compound, symmetry, case, theory, ΔHf [eV atom⁻¹]
indium hafnium chloride (In2HfCl6), P-3m1, -, r²SCAN+rVV10, -1.70
IrI2Cl, C2/m, -, r²SCAN+rVV10, -0.36
silver niobium chloride (AgNbCl6), C2, -, r²SCAN+rVV10, -1.32
Sr3GeN, Pnma, -, r²SCAN+rVV10, -0.72
Rb-Bi compound RbBi, Pmma, -, vdW-DF-cx, -0.34
Rb2IrTlH6, Fm-3m, -, r²SCAN+rVV10, -0.31
calcium nickel boride (Ca3Ni7B2), R-3m, -, r²SCAN, -0.32
TiSnTe, P4/nmm, -, GGA-PBEsol, -0.47
K3Cu3P2, R-3m, -, HSE, -0.41
RbCuO, Pnma, -, HSE, -0.97
Sr-In-Al compound SrIn6Al, Fm-3m, -, GGA-PBEsol, -0.08
lithium nickel nitride (Li5Ni3N3), P-62m, -, GGA-PBE, -0.37
CuGaS2, Pmc21, no spin, HSE, -0.72
magnesium indium selenide, P21/m, -, r²SCAN, -0.91
Sc-Cu-Al compound Sc2CuAl3, R-3m, -, GGA-PBEsol, -0.49
Th-Pd-Al compound Th3PdAl5, P-62m, -, r²SCAN, -0.56
potassium silver oxide (KAgO), I4/mmm, -, r²SCAN, -0.89
Li-Pb compound Li5Pb6, Immm, -, GGA-PBE, -0.22
zirconium zinc phosphide (Zr7ZnP8), Fm-3m, -, r²SCAN, -1.29
Sc2Nb6C7, P4332, no spin, r²SCAN, -0.77
MnFe7, R-3m, -, r²SCAN, 0.06
LiLaGeS4, P21, -, r²SCAN, -1.43
AcGaO3, R-3c, -, HSE, -2.78
potassium copper titanium sulfide (KCuTiS3), C2/m, -, r²SCAN, -1.20
barium calcium zirconium oxide (BaCaZr2O6), R3, -, DFT-LDA, -3.62
OsAsTe, P21/c, -, r²SCAN, -0.27
Ga4SnTeSe3, Pnma, -, r²SCAN+rVV10, -0.52
osmium beryllium silicide (OsBe4Si), P-6m2, -, r²SCAN, -0.24
ordered Na0.5Li1.5S, P4/nmm, -, r²SCAN+rVV10, -1.46
sodium magnesium arsenide (NaMgAs), P4/nmm, -, r²SCAN, -0.79
B1 thorium monoantimonide, -, -, r²SCAN+rVV10, -1.08
thorium magnesium germanide (ThMg2Ge2), P-3m1, -, r²SCAN+rVV10, -0.59